Crystal	Symmetry	System	Functional	Result	experimental value
MgZnO2	P4/mmm	-0.5% uniaxial deformation along [110]	PET-OMAD-S (machine-learned potential)	cell volume per atom 10 Å³/atom	-
Mg2ScNbO6	C2/m	-	DFT (r2SCAN)	cell volume per atom 11 Å³/atom	-
Ca4PbTeSe4	I4/m	-	PET-OMAD-S (machine-learned potential)	VRH shear modulus G 28.28 GPa; aggregate Young's modulus Y (VRH) 70.85 GPa; elastic stiffness c11 100.7 GPa; elastic stiffness c12 27.79 GPa; elastic stiffness c13 15.52 GPa; elastic stiffness c33 110.3 GPa	-
Be6TeO5	P31m	-	DFT (r2SCAN)	effective mass of electrons 0.69 mₑ	-
MgIn2GeN4	I-42m	biaxially strained by -0.5% in the (100) plane	hybrid DFT (HSE06)	length of lattice vector c 9.218 angstrom; volumetric mass density 5.904 g/cm3; average nearest-neighbour interatomic distance 1.969 angstrom; shortest bond length from Ge to its first coordination sphere 1.873 angstrom; longest center-to-vertex distance in the Ge coordination polyhedron 1.873 angstrom; strain along the (100) plane normal 0.555 %	-
VMo	Cmmm	-	vdW-DF-cx	heat of formation -0.1 eV per atom	-
Cs2H6GeO6	R-3	-	DFT (r2SCAN)	cell volume per atom 13 Å³/atom	-
LuBiO2	R-3m	-	SevenNet-0 (machine-learned potential)	cell volume per atom 18 Å³/atom	-
Li2GaBTe4	I-4	-	DFT (r2SCAN)	volumetric mass density 4.674 g/cm3; average nearest-neighbour interatomic distance 2.454 angstrom; lattice parameter a 6.281 angstrom; length of lattice vector c 10.89 angstrom; mean distance between the Te site and its first-shell neighbors 2.289 angstrom	-
RbK4AuSb2	R-3m	-	DFT-PBEsol	elastic stiffness c13 5.55 GPa; elastic stiffness c33 41.28 GPa; elastic stiffness c44 2.02 GPa; polycrystalline Poisson's ratio ν (Hill average) 0.343	-
Ta2WMoN4	Amm2	-	PET-OMat-S (machine-learned potential)	bulk modulus B0 350 GPa	-
ScVO4	Cmcm	-	DFT (r2SCAN)	volumetric mass density 3.379 g/cm3; average nearest-neighbour interatomic distance 1.772 angstrom; lattice parameter a 5.696 angstrom; lattice constant b 8.438 angstrom; length of lattice vector c 6.539 angstrom; average distance from the Sc site to its 6 nearest neighbors 2.124 angstrom	ScVO4 (I41/amd): density = 3600 kg/m³